formula; symmetry; case; method; remark; largest local magnetic moment (spin contribution) [μ_B]
cotunnite-type MnF2; -; (010)-oriented surface, t_film = 10.5 Å; HSEsol; not the ground state; 4.443
LiMnCl3; R-3; -; DD-RSH-CAM; -; 4.673
BiRu2AlO6; R3; -; M06-SX; -; 1.525
TaGdNaKO5; #129; (100)-oriented surface, t_film = 8.5 Å; HISS; -; 6.950